Simulation summary

formula & space group & case & functional & result & experimental value \\
\hline
Ag5Cl7 & P-1 & - & r²SCAN+rVV10 & density 5.06 g/cm³; energy above competing phases 5 meV/atom; cohesive energy 2.73 eV/atom; states at Fermi level 0.31 per eV per atom & - \\
Li3Cu2Zn4 & P-3m1 & - & DFT (r2SCAN) & shear modulus 35 GPa; Young's modulus 91 GPa & - \\
Ba$_2$In$_7$Ge & P4mm & spin-orbit: if heavy & DFT (r2SCAN) & phonon-limited resistivity at 300 K along the best direction in r2SCAN, with any correction for spin-orbit coupling 29.25 μΩ cm; ratio of the highest to the lowest resistivity by direction in r2SCAN, with any correction for spin-orbit coupling 9.88; phonon-limited resistivity at 77 K by Ziman's formula in r2SCAN, with any correction for spin-orbit coupling 9.46 μΩ cm; rise of the phonon-limited resistivity with temperature at 300 K in r2SCAN, with any correction for spin-orbit coupling 0.340 % per K; Drude lifetime of the electrons at 300 K in r2SCAN, with any correction for spin-orbit coupling 7.5 fs; plasma energy in r2SCAN, with any correction for spin-orbit coupling 3.96 eV & - \\
CuHg2InSe4 & Cm & - & HSE06 with spin-orbit coupling where it matters, at 300 K & density-of-states mass of the holes in HSE06 0.55 mₑ & - \\
Zr2CuSb3 & P-4m2 & - & DFT-PBEsol & bulk modulus 104 GPa & - \\
Sr$_3$Ga$_3$Al & C2/m & - & anisotropic Eliashberg theory in r²SCAN & superconducting temperature by anisotropic Eliashberg theory in r2SCAN, with any correction for spin-orbit coupling 0.6 K & - \\
NdRhCu & Imma & (013) facet & DFT (r2SCAN) & work function 3.1 eV & - \\
Y2Ge2O7 & P41212 & - & r²SCAN, of the electrons alone, at long wavelengths & birefringence 0.013; refractive index 1.870 & refractive index 1.84 \\
Li$_6$Au & Cmcm & - & DFT-PBEsol & magnetic moment 0.0 μB per atom & - \\
aluminum monoselenide (AlSe) & P6$_3$/mmc & carriers: electrons, per-atom: 0.1 & DFT-PBEsol & superconducting temperature with 0.1 electrons per atom 5.5 K; superconducting temperature by anisotropic theory with 0.1 electrons per atom 5.6 K; electron-phonon coupling λ with 0.1 electrons per atom 0.75; logarithmic mean energy of the phonons that couple with 0.1 electrons per atom 12.7 meV & - \\
AgGe$_2$Te$_3$ & Immm & - & r²SCAN+rVV10 & formation energy 0.0 eV per atom & - \\
Li$_2$AgPS$_4$ & Pmn2$_1$ & - & DFT (r2SCAN) & density 2.90 g/cm³; energy above competing phases -5 meV/atom; cohesive energy 3.47 eV/atom & - \\